* reaction Ti(N(CH3)2)3(Cp)* → Ti(CH3NCH2)(N(CH3)2)2(Cp)* + H* on Si-terminated TiSi(210) (axes b < c < a): r²SCAN+rVV10//rev-vdW-DF2 (remark: this method puts whole depositions too far uphill) reaction energy (each species adsorbed separately) 0.06 eV
* α-cristobalite SiO₂(101) with 4.9 Q3 silanols (single Si-OH) per nm², reaction O-H* + O-WF5* → (O)2WF4* + HF (later ligand exchange; following O-H* + WF6 → O-WF5* + HF; the grafted W is bonded to one O of the surface), slab model with a 1.63 nm² lateral cell: HSE06-D3(BJ)//r²SCAN+rVV10 (remark: not checked against measurements) reaction energy (to the separated products) 0.66 eV, reaction energy (to the separated products, at the best site found) 0.49 eV, reaction energy (to the adsorbed products, before desorption) 0.97 eV, desorption energy of the gaseous product -0.31 eV
* cyclo[CH(SiCl)CHCHCHCH](a) → Cp(a) + SiCl(a) step on a Ti₅Si₃(0001) slab with mixed Si–Ti termination: RPBE//rev-vdW-DF2 (remark: not checked against measurements; the program warned about an electronic state) reaction energy (each species adsorbed separately) -1.01 eV
* the reaction BHOC(CH3)(CHC(CH3)(O))* → BOC(CH3)(CHC(CH3)(O))* + H* on Rh(100): RPBE//rev-vdW-DF2 (remark: not checked against measurements; a bond is so stretched that an adsorbate may be little more than its pieces) reaction energy (each species adsorbed separately) -0.92 eV
* the reaction SiF* + H* → HF* + Si* on Co/Si-terminated CoSi2(110): optB88-vdW//rev-vdW-DF2 (remark: not checked against measurements) reaction energy (each species adsorbed separately) 1.71 eV
* Mo(N(CH₃)₂)3* → Mo(N(CH₃)₂)2* + N(CH₃)₂* on the Si-terminated Mo₅Si₃(110) surface: optB88-vdW//rev-vdW-DF2 (remark: this method puts whole depositions too far uphill) reaction energy (each species adsorbed separately) -1.21 eV
* germanium (100)-(2×1) with a single iodine on each dimer atom, etch step (*Ge)2(*GeI)GeI + H(g) → Ge-H-Ge, with the radical bridging the two atoms whose bond has parted (H• breaking the Ge-Ge back bond), periodic surface cell, 1.28 nm² in area: RPBE//r²SCAN+rVV10 (remark: not checked against measurements; a structure isn't fully relaxed; its electronic state is in doubt) reaction energy (from the separated reactants to the product) -1.11 eV
* the reaction HCOOH* → COOH* + H* on Ru(10-15) precovered with 2.2 tmm per nm², 1.35 nm² cell, tmm: trimethylenemethane: r²SCAN+rVV10//rev-vdW-DF2 (remark: not checked against measurements; the layer rearranges into a lower form than its reference; an adsorbed state may be short-lived; the layer has a lower arrangement that the search missed; the search may have missed a lower arrangement of the layer) reaction energy (each species adsorbed separately) -0.50 eV